Formula	Space group	Functional	Result
Cu2PF	P-1	r²SCAN+rVV10	cell volume per atom 13 Å³/atom
orthorhombic MgGeO4H2	Fdd2	HSE06+D3	theoretical energy band gap 5.3 eV